Calculated properties

a mean-field microkinetic model on optB88-vdW//rev-vdW-DF2 (worse than guessing on published processes) predicts that the thermal ALD cycle MoO2Br2 / purge / SiH(CH3)3 / purge for Mo on Mo(110) (doses: 10 Pa for 2 s then 100 Pa for 10 s, with 5 s purges) (remark: this model missed its lab check; some by-products' volatility is assumed; saturation is unsure, as dense layers rebuild the surface; self-limited growth, with solid C favoured; may be a numerical spike) has a net Mo gain per ALD cycle at a substrate temperature of 400 °C of 0.39 atoms/nm².